First-principles data

Q: What does PBEsol give for AlScS2Se [P2/m] (remark: without LO-TO splitting)?
A: The highest Γ-point phonon frequency is 431 cm⁻¹.

Q: What does vdW-DF-cx give for MoZrN2 [P-6m2] (remark: without LO-TO splitting)?
A: The highest Γ-point phonon frequency is 622 cm⁻¹.

Q: What does PET-OMAD-S (machine-learned potential) give for NiCu2Zn [P4/mmm] (remark: without LO-TO splitting)?
A: The highest Γ-point phonon frequency is 259 cm⁻¹.

Task: estimate the PBEsol result for HfAl [P4/mmm] (remark: without LO-TO splitting).
Answer: highest Γ-point phonon frequency 278 cm⁻¹